First-principles data

We ran SevenNet-l3i5 (machine-learned potential) on CsAcS2 in P63/mmc and found that its frequency of the lowest Γ-point optical mode (negative values denote imaginary frequencies) is 26.65 1/cm.
We ran PET-MAD-S 1.6+D3(BJ) (machine-learned potential) on CsBaTeF in P4/nmm and found that its frequency of the lowest Γ-point optical mode (negative values denote imaginary frequencies) is 39.03 1/cm.
When C7H3F2Sb in P21/m, no. 11 is calculated with rVV10, the frequency of the lowest Γ-point optical mode (negative values denote imaginary frequencies) is -34.54 1/cm.
We ran MACE-MPA-0 (machine-learned potential) on CdIn2GeAs4 in I-42m, no. 121 and found that its frequency of the lowest Γ-point optical mode (negative values denote imaginary frequencies) is 46.18 1/cm.
We ran PET-MAD-S 1.6 (machine-learned potential) on BaMgF2 in R-3m, no. 166 and found that its frequency of the lowest Γ-point optical mode (negative values denote imaginary frequencies) is 123.6 1/cm.
When IrSb in P63mc, no. 186 is calculated with PET-MAD-S 1.6 (machine-learned potential), the frequency of the lowest Γ-point optical mode (negative values denote imaginary frequencies) is 19.36 1/cm.
When Ca2NiSi3 in P-62m is calculated with PET-OMat-S (machine-learned potential), the frequency of the lowest Γ-point optical mode (negative values denote imaginary frequencies) is 71.12 1/cm.
When ScZn2SbO6 in R3, no. 146 is calculated with MACE-MPA-0 (machine-learned potential), the frequency of the lowest Γ-point optical mode (negative values denote imaginary frequencies) is 84.05 1/cm.
We ran MACE-MPA-0 (machine-learned potential) on HfZrSnO6 in I4mm and found that its frequency of the lowest Γ-point optical mode (negative values denote imaginary frequencies) is 88.21 1/cm.
We ran PET-OMat-S (machine-learned potential) on Ag4ZrTe4 in I-42m, no. 121 and found that its frequency of the lowest Γ-point optical mode (negative values denote imaginary frequencies) is 36.25 1/cm.
We ran MACE-MPA-0 (machine-learned potential) on In3GaN3Sb in Amm2 and found that its frequency of the lowest Γ-point optical mode (negative values denote imaginary frequencies) is 52.82 1/cm.
When NbCr2InB4 in Pmmm, no. 47 is calculated with PBEsol, the frequency of the lowest Γ-point optical mode (negative values denote imaginary frequencies) is 90.85 1/cm.